Calculated properties

## tin at a Σ7 (321)[-111] symmetrical tilt grain boundary in face-centered cubic rhodium, substituting for Rh, 3.7 solute atoms per nm²
PBEsol + Landauer transport results
remark: the same calculation in r2SCAN missed its lab check on pure metals' clean boundaries; may not be converged
specific resistance added to the clean boundary's: 0.114 fΩ m²
specific resistance: 0.621 fΩ m²
mean electron reflection probability: 58.7 %
Landauer conductance per area: 0.9460 ×10¹⁵ S/m²

## a single Fe adatom at a close-packed step of W(110)
transition-state theory on RPBE with r2SCAN+rVV10's prefactor results
remark: the same calculation in r2SCAN+rVV10 missed its lab check on barriers; the prefactor is assumed, and may be tenfold off
rate per path of descending the step by exchange (25 °C): 1.4e-12 s⁻¹
rate per path of descending the step by exchange (100 °C): 9.3e-08 s⁻¹
rate per path of descending the step by exchange (250 °C): 0.030 s⁻¹
rate per path of descending the step by exchange (400 °C): 34 s⁻¹

## the third transition state in the aqueous cleavage of the Si-N bond of Si(NH2)(OH)2-N(SiH3)2 (a cluster model of silicon nitride) by two HF, 3 further explicit waters, etchant at 1 mol/L, its parts already together, associative path; at this point: 2 H transfers
ωB97M-V/SMD//B3LYP-D4 results
Si-N Wiberg bond order (bond to the leaving group): 0.58
intrinsic atomic orbital charge on the central Si: 1.83 e
intrinsic atomic orbital charge on the leaving N: -1.33 e

## monoclinic ZrO2, Si_Zr-Si_Zr complex, charge +1, C1 symmetry, local vibrational mode: the 3rd highest of 3, mainly a stretch of O-Si
PBEsol at r2SCAN's lattice results
remark: its lab check passed, but had no case like this
harmonic wavenumber (72-site cell, one k-point): 836 cm-1

## amorphous indium-zinc oxide (1:3 In:Zn), Zn atom (neighbours O at 1.95, 1.98 and 2.05 Å; H at 1.70 Å; nearest metal In at 3.03 Å; 1.7 Å from the defect) at an O vacancy holding one H (charge -1; as H on metal; the missing O was bonded to 1 In and 3 Zn; nearest metals Zn at 1.5 Å, Zn at 1.9 Å, In at 2.2 Å, Zn at 2.7 Å and Zn at 2.9 Å)
LAK on r2SCAN geometries results
remark: such values missed their lab check; a learned potential made the glass; it may ionize in a larger cell; metals trap two of the electrons, and in HSE06 such forms are almost never as stable as charge +1
quadrupole coupling C_Q of ⁶⁷Zn: 27.7 MHz
field-gradient asymmetry η: 0.17

## amorphous gallium-zinc oxide (2:1 Ga:Zn), O atom (bonded to 3 Ga; 2.79 Å from the defect) (the lower in coupling of 2 such) at an O vacancy with two H 3.4 and 5.8 Å away (charge +2; as one H on metal and a hydroxyl; the missing O was bonded to 2 Ga and 1 Zn; the metals nearest to the vacant site are Ga at 1.7 Å, Ga at 2.0 Å, Zn at 2.2 Å, Ga at 3.3 Å and Zn at 3.4 Å)
LAK on r2SCAN geometries results
remark: such values missed their lab check; a learned potential made the glass; includes a lasting rearrangement of the glass
quadrupole coupling C_Q of ¹⁷O: 5.13 MHz

## OH-terminated Si(111) (one OH per top Si) with 0.9 OH per nm² replaced by Cl, 1.15 nm² cell
r2SCAN+rVV10 results
mean Bader charge before the modification (surface Si bonded to 1 Cl of the added atoms): 0.87 e
mean Bader charge after the modification (surface Si bonded to 1 Cl of the added atoms): 0.48 e
mean length of the intact back bonds to Si before the modification (surface Si bonded to 1 Cl of the added atoms): 2.351 Å
mean length of the intact back bonds to Si after the modification (surface Si bonded to 1 Cl of the added atoms): 2.345 Å

## hexagonal La2O3 (P-3m1), Si on La's site next to interstitial H, charge +2, atom: Si with 4 O at 1.65 to 1.67 Å, part of the defect
DFT-r2SCAN results
Bader charge of Si (ground state): 3.15 e

## amorphous SiO2 with 4.1 OH/nm², band of the bend of OH bonded to Si (mixed with the Si-O stretch of O bonded to Hf and Si; Si-O stretch of OH bonded to Si; the higher in wavenumber of 2 such; one mode per cell) at the reacting site after the step O-H* + (O)2Hf(C5H5)(NMe2)* → (O)3Hf(C5H5)* + HNMe2 (earlier: HfCp(NMe2)3 binds at O-H and loses NMe2 as HNMe2, then the grafted group loses NMe2 as HNMe2 to another O-H), 1.5 nm² cell
r2SCAN+rVV10 results
remark: not checked against measurements; one small patch, and a learned potential made the glass; the product may have lower forms
infrared intensity (per cell, field normal to the surface): 120 km/mol

## gas-phase dissociation PdF(hfac) → Pd(hfac) + F, hfac: hexafluoroacetylacetonato
ωB97M-V//ωB97X-D3(BJ) results
remark: not checked against measurements
bond dissociation energy at 0 K: 3.09 eV

## outward diffusion of P at the Si-terminated TaSi2(10-12) surface, 1.0 P atoms/nm², from its most stable site up to 2.15 Å deep to that on the surface
RPBE on rescaled rev-vdW-DF2 geometries results
remark: not checked against measurements; a host atom moved far off its site; metastable, as a structure with a displaced host atom lies over 1 eV lower
overall barrier (without zero-point energy): 0.34 eV

## reaction Ru(Me-amd)2(CO)2(g) + 1/2 O2(g) → Ru(s) + 2 CH3NC(CH3)NCH2(g) + 2 CO(g) + H2O(g), Me-amd: N,N'-dimethylacetamidinate
ωB97M(2) with measured sublimation enthalpies results
remark: the same calculation in ωB97M-V missed its lab check
reaction enthalpy at 298 K: 1.46 eV

## amorphous gallium-zinc oxide (1:2 Ga:Zn), Zn atom (bonded to 4 O; 3.88 Å from the defect) at interstitial H (charge -1; as H on metal; nearest metals Zn at 1.6 Å, Zn at 1.8 Å, Ga at 3.2 Å, Ga at 3.4 Å and Zn at 3.5 Å)
HSE06 on r2SCAN geometries results
remark: such values missed their lab check; a learned potential made the glass; usually not the lowest form at this charge; includes a lasting rearrangement of the glass; the sign means little, as η is near 1
quadrupole coupling C_Q of ⁶⁷Zn: 11.8 MHz

## clean β-Ga2O3(010) slab, ordered monolayer of the sulfonic acid C8H18O3S (R-SO3H → RSO3* + H*, R = octyl, H* on a surface anion), 2.91 molecules per nm², 2 per cell
rev-vdW-DF2 results
remark: this kind of calculation missed its lab check
monolayer thickness (from the uncoated surface's top atom to the molecules', not counting H): 8.0 Å

## Si0.5Ge0.5(100)-(2×1), with one H on each dimer atom, etch step F2(g) → F (on a further Si) + F (on its neighbour Si), with the surface's Si-Si and Ge-Si parted (the first reaction of F2 near the Ge-Si back bond of (*Si)2(*SiH)GeH), near the site: one Si atom starts bonded to Si at 2.36, Si at 2.36, Si at 2.39, Ge at 2.41 Å, 1.22 nm² cell
rev-vdW-DF2//r2SCAN+rVV10 results
remark: not checked against measurements; its electronic state is in doubt; one random arrangement of the alloy
reaction energy (from the separated reactants to the product): -5.14 eV

## hydroxylated m-HfO2(001) slab with 7.6 bridge-bonded OH per nm² of surface, O atom (bonded to H and C; donating an H bond to O) of intact adsorbed acetylacetone (enol), coverage 0.95 per nm²
HSE06 ΔSCF on r2SCAN+rVV10 geometries results
remark: its lab check passed, but had no case like this; at best metastable, as a reacted form is lower
core-level O 1s binding energy (from the vacuum level of the adsorbate-free surface, calibrated to one measured line): 537.99 eV
core-level O 1s binding-energy shift (relative to the substrate's own line): 2.68 eV

## amorphous In-Ga-Zn-O (In:Ga:Zn = 3:2:1), O atom (neighbours Ga at 2.02 Å (which has 4 O), In at 2.17 Å (6 O), In at 2.23 Å (6 O), In at 2.23 Å (5 O); 2.44 Å from the defect) at an O vacancy holding one H (charge +1; as H on metal; the missing O was bonded to 2 In and 1 Ga; nearest metals Ga at 1.8 Å, In at 2.2 Å, In at 2.3 Å, In at 3.6 Å and Ga at 3.7 Å)
HSE06 ΔSCF on r2SCAN geometries results
remark: not checked against measurements; a learned potential made the glass; without the cell's charged background, about 0.2 eV higher per unit of positive charge
core-level O 1s binding-energy shift (relative to its element's mean in the defect-free film): -0.40 eV

## Ga DB (3 N back-bonds) with Si on the Ga site, Si3N4 on polar Al0.25Ga0.75N, near-interface, 0.6 Å into the Al0.25Ga0.75N from interface 1, the metal face, (0001), of Al0.25Ga0.75N against Si3N4
DFT-HSE06 results
remark: one site in one model; the defect moves or rebonds away from this site; this method missed its lab check
transition level above valence band of Al0.25Ga0.75N (+2/+1): 2.37 eV

## gas-phase formation of BBr2OC(CH3)(O) and HBr from BBr3 and CH3C(O)OH by protonolysis
CCSD(T)//ωB97X-D3(BJ) results
reaction enthalpy at 298 K: -28.5 kJ/mol

## MgZn3Se4 (P-43m, no. 215), As_i, an ordered alloy
DFT-r2SCAN results
remark: the guest may have taken a host atom's site
Bader charge of the As atom (defect charge +3): 0.60 e

## OsAl (Pm-3m), Cu migration by the vacancy mechanism, on Al's site, paired with a vacancy of Al
DFT-r2SCAN results
remark: in the lowest pair an atom of Os has filled the Al vacancy and left its own site empty
Bader charge of Cu (in the lowest state): 0.15 e
magnetic moment of Cu (in the lowest state): 0 μB
relaxation volume (in the lowest state): -3.0 Å³
shortest Cu-Os distance (in the lowest state): 2.54 Å
shortest Cu-Al distance (in the lowest state): 2.88 Å

## 4H-SiC, Au_Si, 4H polytype, charge -1, spin 1, on the hexagonal site of Si, about Cs symmetry, nucleus: Si with 4 C at 1.81 to 1.90 Å, 3.06 Å from the atom with the most spin, mean of 3 alike
DFT-HSE06 results
remark: the ground state is unsure; the isotropic part lacks core polarization
isotropic ²⁹Si hyperfine coupling a: -7.22 MHz
axial ²⁹Si hyperfine coupling b (A∥ = a + 2b): -0.66 MHz

## a shorted capacitor of polar (Pca21) Hf0.5Zr0.5O2 (111) between Pt(111) electrodes, 6 cation planes thick, ordered alloy, fcc Pt strained to fit the film, abrupt single-domain model, polarization counted from cubic fluorite, with 1/2 N added for each outermost cation at its top interface, polarized toward the top interface
TASK on r2SCAN+rVV10 geometries results
remark: the same calculation in HSE06 missed its lab check; an electrode reconstructed
electron barrier (interface that the polarization points away from): 2.86 eV
electron barrier (interface that the polarization points toward): 2.52 eV
hole barrier (interface that the polarization points away from): 2.49 eV
hole barrier (interface that the polarization points toward): 2.83 eV

## the transition state of the gas-phase protolysis In(CH3)I2 + HI → InI3 + CH4, singlet path
ωB97X-D3(BJ) results
magnitude of the imaginary frequency: 1128 cm-1
total Hirshfeld charge on the first reactant's atoms: -0.03 e